Computed values

At the r²SCAN level, a Ga atom (bonded to 4 O; 3.76 Å from the defect) at interstitial H (charge -1; as H on metal; nearest metals In at 1.8 Å, In at 1.9 Å, Zn at 2.8 Å, Zn at 3.0 Å and Zn at 3.3 Å) in low-density a-InGaZnO₄ (ρ = 5.24 g/cm³) (remark: not checked against measurements; a learned potential made the glass; usually not the lowest form at this charge; includes a lasting rearrangement of the glass; without the cell's charged background, about 0.2 eV higher per unit of positive charge; with the core hole its sign may differ) shows an initial-state Ga 1s core-level binding energy shift relative to the Ga average in the defect-free film of -0.28 eV and a Ga 1s binding energy shift in the initial-state approximation, relative to the same atom without the defect of -0.18 eV.